DFT results

## oxygen interstitial (O_i) in amorphous Ga$_{2}$O$_{3}$, at a site where it rests at charge 0 as a peroxide ion, with O bonded to Ga at 1.93 Å, Ga at 2.05 Å, and O bonded to Ga at 1.85 Å, Ga at 2.02 Å
DD-PBE0 results
remark: a learned potential made the glass; not checked against measurements, and a related check on crystals missed; a single hole may be bound too weakly; one site in one model
effective correlation energy U: -0.75 eV

## an interstitial O2 molecule in amorphous In-Zn oxide (In:Zn = 2:1), at a site beside a void where it rests at charge 0 as a triplet O2 molecule, with O bonded to Zn at 2.33 Å, and O bonded to Zn at 2.35 Å
HISS results
remark: a learned potential made the glass; not checked against measurements, and a related check on crystals missed; one site in one model; includes a lasting rearrangement of the glass
effective correlation energy U: 0.32 eV

## an N vacancy near the interface of Al2O3 on GaN(0001), 0.9 Å into the GaN from interface 2, the N face, (000-1), of GaN against Al2O3, at a site bonded to 1 Al + 3 Ga
TASK results
remark: one site in one model; the same calculation in HSE06 missed its lab check
effective correlation energy U (charge +1): 2.84 eV
effective correlation energy U (charge 0): 0.51 eV

## peroxide defect formed by hole self-trapping (charge state +2) in amorphous In-Ga-Zn-O (In:Ga:Zn = 1:3:6), on atoms within a few Å of an O site at the top of the valence band, originally bonded to Ga at 1.86 Å, Zn at 1.92 Å, In at 2.11 Å
hybrid DFT (HSE06) results
remark: a learned potential made the glass; not checked against measurements, and a related check on crystals missed; a single hole may be bound too weakly; one site in one model; a lower form of another sort isn't counted
effective correlation energy U: -0.30 eV

## amorphous indium zinc oxide (In:Zn = 1:5 in atomic ratio) with interstitial oxygen, at a site where it rests at charge 0 as a peroxide ion, with O bonded to Zn at 1.99 Å, Zn at 2.01 Å, Zn at 2.30 Å, and O bonded to Zn at 1.96 Å, Zn at 2.05 Å
HISS results
remark: a learned potential made the glass; not checked against measurements, and a related check on crystals missed; a single hole may be bound too weakly; one site in one model
effective correlation energy U: -1.26 eV

## interstitial O in amorphous In-Ga oxide (In:Ga = 3:1), at a site where it rests at charge 0 as a peroxide ion, with O bonded to In at 2.20 Å, In at 2.24 Å, and O bonded to Ga at 1.89 Å, In at 2.14 Å
DFT (r2SCAN) results
remark: a learned potential made the glass; not checked against measurements, and a related check on crystals missed; a single hole may be bound too weakly; one site in one model
effective correlation energy U: -0.11 eV

## V_O defect in the interface region of Al$_{2}$O$_{3}$ on Al$_{0.25}$Ga$_{0.75}$N(0001), 1.1 Å into the amorphous Al2O3 from interface 1, the Ga face, (0001), of Al0.25Ga0.75N against Al2O3, at a site bonded to 2 Al + 1 Ga
TASK results
remark: one site in one model; a lower structure may be missing; the same calculation in HSE06 missed its lab check
effective correlation energy U (charge +1): 0.05 eV

## oxygen vacancy (V_O) in the vicinity of the β-Ga$_{2}$O$_{3}$(-201)/amorphous Al$_{2}$O$_{3}$ interface, 3.1 Å into the β-Ga2O3 from interface 2, at a site bonded to 3 Ga
TASK results
remark: one site in one model; the same calculation in HSE06 missed its lab check
effective correlation energy U (charge +1): -0.21 eV

## C_i near the SiO$_{2}$/4H-SiC interface, polar (0001) and (000-1) faces, 3.3 Å into the amorphous SiO2 from interface 1, the Si face, (0001), of 4H-SiC against SiO2, bonded to 1 O + 1 Si at charge +2, bonded to 1 O + 2 Si at charge -2
DFT (r2SCAN) results
remark: one site in one model; includes a wider rearrangement of the stack; the same calculation in HSE06 missed its lab check
effective correlation energy U (charge +1): 0.26 eV
effective correlation energy U (charge 0): 1.99 eV

## peroxide-type STH defect (q = +2) in a-InGaZnO$_{4}$ (270 K/ps quench), on atoms within a few Å of an O site at the top of the valence band, originally bonded to Zn at 1.95 Å, In at 2.10 Å, Ga at 2.12 Å, Ga at 2.13 Å
DFT (r2SCAN) results
remark: a learned potential made the glass; not checked against measurements, and a related check on crystals missed; a single hole may be bound too weakly; one site in one model; includes a lasting rearrangement of the glass; the holes would rather be in the valence band
effective correlation energy U: 0.69 eV

## near-interfacial V_O in an amorphous HfO$_{2}$/In$_{3}$GaZn$_{2}$O$_{8}$ bilayer, both layers amorphous, 5.5 Å into the amorphous In3GaZn2O8 from interface 2, at a site bonded to 1 Ga + 1 In + 1 Zn
HISS results
remark: one site in one model; a nearby site is lower; a lower state of another sort isn't counted; not converged with the cell's size; a lower structure may be missing; the same calculation in HSE06 missed its lab check
effective correlation energy U (charge +1): -0.60 eV

## amorphous indium zinc oxide (In:Zn = 1:1 in atomic ratio) with interstitial oxygen, at a site where it rests at charge 0 as a peroxide ion, with O bonded to Zn at 2.12 Å, In at 2.19 Å, and O bonded to In at 2.25 Å, In at 2.34 Å, In at 2.55 Å
hybrid DFT (HSE06) results
remark: a learned potential made the glass; not checked against measurements, and a related check on crystals missed; a single hole may be bound too weakly; one site in one model; includes a lasting rearrangement of the glass
effective correlation energy U: -1.05 eV

## one N atom replacing one O atom in amorphous In-Ga-Zn oxide (In:Ga:Zn atomic ratio 2:3:1), at an O site originally bonded to Ga at 1.86 Å, Zn at 2.05 Å, In at 2.10 Å, In at 2.30 Å
DFT (r2SCAN) results
remark: a learned potential made the glass; not checked against measurements, and a related check on crystals missed; a single hole may be bound too weakly; one site in one model
effective correlation energy U: -0.62 eV

## interstitial H near the interface of monoclinic HfO2(001) on amorphous SiO2, 1.5 Å into the amorphous SiO2 from interface 1, bonded to 1 O at charge +1, bonded to 1 Hf + 1 Si at charge -1
HISS results
remark: one site in one model; the H stays a proton, with its electrons on the stack's own atoms; the same calculation in HSE06 missed its lab check
effective correlation energy U (charge 0): -2.55 eV

## an N vacancy near the interface of SiO2 on GaN(1-100), 4.4 Å into the GaN from interface 2, at a site bonded to 4 Ga
TASK results
remark: one site in one model; the same calculation in HSE06 missed its lab check
effective correlation energy U (charge +2): -0.12 eV
effective correlation energy U (charge +1): 2.75 eV
effective correlation energy U (charge 0): 0.14 eV

## interstitial O near the interface of amorphous HfO2 on amorphous InGaZn4O7, 1.9 Å into the amorphous HfO2 from interface 1, bonded to 2 Hf + 1 O at charge +2, bonded to 4 Hf at charge -2
DFT (r2SCAN) results
remark: one site in one model; the same calculation in HSE06 missed its lab check
effective correlation energy U (charge 0): 0.78 eV
effective correlation energy U (charge -1): -0.40 eV

## O-site N in amorphous In-Ga mixed oxide ([In]:[Ga] = 1:2), mean over 3 sites with 3 Ga around the replaced O
hybrid DFT (HSE06) results
remark: a learned potential made the glass; not checked against measurements, and a related check on crystals missed; a single hole may be bound too weakly
effective correlation energy U: 0.05 eV

## O vacancy near an interface of the HfO$_{2}$/SiO$_{2}$/Si(001) stack, 2.2 Å into the amorphous SiO2 from interface 4, the lower (001) face of Si against SiO2, at a site bonded to 2 Si
hybrid DFT (HSE06) results
remark: one site in one model; a nearby site is lower; a lower state of another sort isn't counted; this method missed its lab check
effective correlation energy U (charge +1): 0.26 eV

## intact O$_{2}$ molecule in the interstitial space of amorphous In–Ga–Zn oxide (In/Ga/Zn = 3/2/1), at a site beside a void where it rests at charge 0 as a triplet O2 molecule, with O bonded to no metal, and O bonded to In at 2.58 Å
hybrid DFT (HSE06) results
remark: a learned potential made the glass; not checked against measurements, and a related check on crystals missed; one site in one model
effective correlation energy U: 0.35 eV

## near-interfacial V_O in an amorphous HfO$_{2}$/In$_{2}$O$_{3}$ bilayer, both layers amorphous, 6.5 Å into the amorphous In2O3 from interface 1, at a site bonded to 4 In
DFT (r2SCAN) results
remark: one site in one model; a charge may be bound only by the small cell; a lower structure may be missing; the same calculation in HSE06 missed its lab check
effective correlation energy U (charge +1): -0.01 eV

## N dangling bond (backed by two Si) near the interface of Si$_{3}$N$_{4}$ on Si(111), 0.8 Å into the amorphous Si3N4 from interface 1
DFT (r2SCAN) results
remark: one site in one model; a nearby site is lower; a lower state of another sort isn't counted; the same calculation in HSE06 missed its lab check
effective correlation energy U (charge 0): 1.56 eV

## one N atom replacing one O atom in amorphous In-Ga-Zn oxide (In:Ga:Zn atomic ratio 2:1:2), at an O site originally bonded to Ga at 1.90 Å, Zn at 2.05 Å, Zn at 2.05 Å, Zn at 2.05 Å
DFT (r2SCAN) results
remark: a learned potential made the glass; not checked against measurements, and a related check on crystals missed; a single hole may be bound too weakly; one site in one model
effective correlation energy U: -0.55 eV

## •C≡Si3 defect near the Al$_{2}$O$_{3}$/4H-SiC(0001) interface, 1.1 Å into the 4H-SiC from interface 2, the C face, (000-1), of 4H-SiC against Al2O3
hybrid DFT (HSE06) results
remark: one site in one model; this method failed its lab check
effective correlation energy U (charge 0): 1.38 eV

## near-interfacial V_O in an amorphous Al$_{2}$O$_{3}$/InGa$_{3}$Zn$_{2}$O$_{8}$ bilayer, both layers amorphous, 5.2 Å into the amorphous Al2O3 from interface 1, at a site bonded to 4 Al
hybrid DFT (HSE06) results
remark: one site in one model; a lower structure may be missing; this method missed its lab check
effective correlation energy U (charge +1): -0.03 eV